First-principles data

## ordered Ba0.5Sr0.5HfO3 (P4/mmm, no. 123), biaxially strained by +1.6% in the (001) plane
vdW-DF-cx results
volume per atom: 14.6 Å^3/atom

## niobium(IV) selenide, 2D sheet
MACE-MPA-0 (machine-learned potential) results
remark: without LO-TO splitting
highest phonon wavenumber at q = 0 (without LO–TO splitting): 288 cm⁻¹

## zirconium oxide (Pnma, no. 62)
DFT (PBE) results
mass per unit volume: 4.615 g/cm^3
average distance from each atom to its closest neighbor: 2.097 angstrom
lattice parameter a: 10.22 angstrom
unit cell dimension b: 3.286 angstrom
c: 5.279 angstrom
Zr-site bond length averaged over the 6 nearest neighbours: 2.119 angstrom
measured: ZrO2 (phase not stated): density = 6.1 g/cm³ (structural zirconia ceramic)

## Bi2Sr2MgCu2O8 (I4/mmm), at 4.5 GPa
PBE+D3 results
remark: doubtful
electronic density of states near the Fermi level (within about 0.4 eV): 0.159 states/eV per atom